Simulation summary

δ-AuSn (space group P63/mmc), (11-22) surface
functional: r²SCAN
surface energy: 0.66 J/m2